{"compound": "NaLaSb2", "space_group": "P4/nmm", "system": "element: Sb", "method": "r2SCAN", "average screening contribution to the Sb 3d5/2 shift [eV]": 0.19}